Simulation summary

Q: What does r²SCAN give for the recoil ejection of Cl from the surface of clean TiN(100) surface after addition of 1.4 Cl/nm² (momentum imparted along the outward normal to the topmost atom, Cl, held to the surface by 1 Cl-Ti bond, 0.71 nm² surface cell at 0 K) (remark: not checked against measurements)?
A: The frozen-atom removal energy (to take neutral Cl far away with every atom frozen) is 4.53 eV.

Q: What does r2SCAN on r2SCAN+rVV10 geometries give for one Cl2 molecule in phosphosilicate glass (P/Si molar ratio 0.125, simulated as Si₃₂P₄O₇₄) (at the minimum-energy site of one simulation cell, centre 2.89 Å from the closest atom of the guest-free glass, closest contact Cl···O = 3.06 Å) (remark: not checked against measurements; the glass is a bond-switching model)?
A: The solution energy (from the free gas, negative if bound) is 0.03 eV.

Q: What does B3LYP-D4/C-PCM give for the intermediate in the aqueous cleavage of the Si-O bond of SiH(OSiH3)2-OSiH3 (a cluster model of hydrogen silsesquioxane) by H3PO4 (3 further explicit waters, etchant at 1 mol/L, associative path; at this point: adduct)?
A: The Si-O distance (bond to the leaving group) is 1.680 Å.

Task: estimate the CCSD(T)//ωB97X-D3(BJ) result for the gas-phase electron-impact dissociative ionization FeOCl + e⁻ → O⁺ + FeCl + 2e⁻ (remark: not checked against measurements; a large triples correction; a ground state's spin is unsure).
Answer: thermochemical threshold energy at 0 K 18.30 eV

Q: What does PBE0-D3(BJ)//ωB97X-D3(BJ) give for the reaction PFCl₂(g) + e⁻ → PFCl⁻(g) + Cl(g) (remark: not checked against measurements)?
A: The thermochemical threshold energy at 0 K is 2.36 eV.

Task: estimate the RPBE ΔSCF on r2SCAN+rVV10 geometries result for an N atom (bonded to O, and to Ru of the surface) of intact adsorbed NO on Ru(0001) slab with an ordered (2×2) overlayer of O adatoms in threefold hcp positions (¼ monolayer) (θ = 0.99 nm⁻²).
Answer: core-level N 1s binding energy (from the Fermi level, calibrated to one measured line) 400.19 eV

Q: What does PBEsol on HSE06 geometries give for a substitutional C dopant next to a substitutional Au dopant in silicon (charge 0, spin 1/2, about Cs symmetry, nucleus: Si with 4 Si at 2.35 to 2.38 Å, 5.86 Å from the atom with the most spin, mean of 2 alike) (remark: the isotropic part lacks core polarization)?
A: The isotropic ²⁹Si hyperfine coupling a is -18.2 MHz and the axial ²⁹Si hyperfine coupling b (A∥ = a + 2b) is -3.73 MHz.

Task: estimate the GGA-PBEsol result for Ta₄₈Al₁₂C₄₀ (amorphous) (liquid-quenched) (remark: some light atoms bonded to each other; one sample is partly crystalline; a learned potential made the glass).
Answer: shortest distance from Al to the nearest Al 2.48 Å, shortest distance from Al to the nearest C 1.94 Å, shortest distance from Al to the nearest Ta 2.55 Å, shortest distance from C to the nearest C 1.38 Å, shortest distance from C to the nearest Ta 2.02 Å and shortest distance from Ta to the nearest Ta 2.63 Å

Q: What does PBE0-D3(BJ)//ωB97X-D3(BJ) give for the CF₃CHF⁻ + CHF₂ channel of dissociative attachment to CF₃CHFCHF₂ in the gas phase (parent molecule: 1,1,1,2,3,3-hexafluoropropane) (remark: not checked against measurements)?
A: The thermochemical threshold energy at 0 K is 2.39 eV.

Task: estimate the DD-r2SCAN result for a H interstitial defect next to a Ga vacancy defect in monoclinic IGZO (P2/m, No. 10) (ordered cation arrangement, net magnetization 1 μB (q = +1), 0 μB (q = 0)) (remark: one charge is never the lowest (negative U); such values missed their lab check).
Answer: vertical emission energy if radiative (electron capture at charge +1) 0.49 eV, vertical photoionization energy (electron release from charge 0) 3.47 eV, vertical emission energy if radiative (hole capture at charge 0) 0.61 eV and vertical photoionization energy (hole release from charge +1) 3.59 eV

Task: estimate the r2SCAN-D4//ωB97X-D3(BJ) result for gaseous Re(O)H (name: hydridooxorhenium) (remark: not checked against measurements).
Answer: anion vertical detachment energy 1.51 eV

Q: What does GGA-PBEsol give for the Mo impurity on the (111) surface of cubic copper (Fm-3m, No. 225) (top-layer Mo_Cu substitution midway between A steps, unreconstructed (557) vicinal with 12.4 Å wide terraces, 1 Mo per 7.6 Å of step) (remark: converged only to about 0.04 eV)?
A: The change in the work function from the clean surface's is 0.09 eV.

Task: estimate the LAK + Boltzmann transport with a constant mean free path result for SrIn3 (P63/mmc) (r2SCAN structure) (remark: the same calculation in r2SCAN missed its lab check).
Answer: ordinary weak-field Hall coefficient at 295 K (negative if electron-like) (field along a) 2.49 ×10⁻¹⁰ m³/C, ordinary weak-field Hall coefficient at 295 K (negative if electron-like) (field along c) 7.74 ×10⁻¹⁰ m³/C and ordinary weak-field Hall coefficient at 295 K (negative if electron-like) (averaged over directions) 4.24 ×10⁻¹⁰ m³/C

Task: estimate the HSE06-D3//r2SCAN+rVV10 result for NH₃ on hydroxylated w-ZnO(0001) with 5.6 bridge-bonded OH per nm² (coverage 0.92 × 10¹⁴ cm⁻², molecular state) (remark: not checked against measurements; the slab has an unscreened polarization field; a bond of the surface opens).
Answer: adsorption energy (negative if bound) -1.22 eV

Task: estimate the r2SCAN ΔSCF on r2SCAN+rVV10 geometries result for an O atom (in C4H13N2OTi; bonded to H and Ti; accepting an H bond from O) of the adsorbed product of the step O-Ti(NMe2)3* + H2O → O-Ti(NMe2)2(OH)* + HNMe2 (earlier: Ti(NMe2)4 binds at O-H and loses NMe2 as HNMe2) on hydroxylated anatase TiO2(001), with 4.7 terminal OH per nm² (coverage 0.78 per nm²) (remark: its lab check passed, but had no case like this; the real surface's full reconstruction is left out; the product may have lower forms).
Answer: core-level O 1s binding energy (from the vacuum level of the adsorbate-free surface, calibrated to one measured line) 536.91 eV, core-level O 1s binding-energy shift (relative to the substrate's own line) 1.26 eV, initial-state part of the O 1s shift (relative to the substrate's own line) -0.34 eV and final-state (screening) part of the O 1s shift (relative to the substrate's own line) 1.60 eV

Task: estimate the transition-state theory on optB88-vdW//r2SCAN+rVV10 result for the reaction C3H9Si* + H2O → C3H10OSi + H* at a full inhibitor layer of (dimethylamino)trimethylsilane (bound by SiMe3(NMe2) + H* → SiC3H9* + C2H7N; 2.8 per nm²) on amorphous SiO₂ surface bearing 4.1 OH groups per nm² (at a gas pressure of 10 Pa, in a 1.45 nm² simulation cell) (remark: r2SCAN+rVV10 missed its lab check on layers' densities and losses; one patch of a glass that a learned potential made; the loss may only thin the layer; the slab has a lower form).
Answer: log10 of the net rate per site in s⁻¹, ignoring competing reactions (150 °C) -13.4, log10 of the net rate per site in s⁻¹, ignoring competing reactions (250 °C) -10.7, log10 of the net rate per site in s⁻¹, ignoring competing reactions (350 °C) -8.9 and log10 of the net rate per site in s⁻¹, ignoring competing reactions (450 °C) -7.6